[r2SCAN+rVV10] AlMe2(OiPr) adsorbed on GaN(0001), with OH on three in four of the top Ga atoms and H2O on the rest, undissociated, 0.95 molecules/nm² (remark: the slab has an unscreened polarization field; the surface is metastable, as it has a lower form; at best metastable, as a reacted form is lower in r2SCAN+rVV10): length of the shortest adsorbate-to-surface Al-O bond = 1.85 Å, length of the shortest adsorbate-to-surface O-H bond = 1.09 Å, minimum H···O distance of the O–H···O hydrogen bonds donated by the adsorbate = 1.33 Å, largest Δd(Al-O) on adsorption = 0.136 Å, largest Δd(C-O) on adsorption = 0.036 Å, largest Δd(Al-C) on adsorption = 0.022 Å